Calculated properties

compound & space group & case & theory & theoretical band gap [eV] \\
\hline
V3Cr4 intermetallic & R3m, No. 160 & (11-20)-oriented surface, 4.0 Å film & r2SCAN meta-GGA & 0.00 \\
(100) Ca4BiTe2Br surface & I4/mmm, No. 139 & 6.3 Å film & HISS+SOC & 2.13 \\
BaNi3 intermetallic & R-3m, No. 166 & - & DFT-LDA & 0.00 \\
vanadium hafnium tantalum oxide VHfTaO6 & P42nm, No. 102 & (100)-oriented surface, 4.7 Å film & HSE06 hybrid DFT & 2.91 \\
Ca2Pb2TeS3 & I4/mmm, No. 139 & - & HSE06 hybrid DFT & 1.21 \\
Pt4Cu3Sn & I4/mmm & (100) surface, 10.0 Å film & optB88-vdW & 0.00 \\
iron sulfide Fe3S & I-4, No. 82 & - & HISS & 0.00 \\
GaIn3SbP2As & Cm, No. 8 & - & HSE06 hybrid DFT & 0.42 \\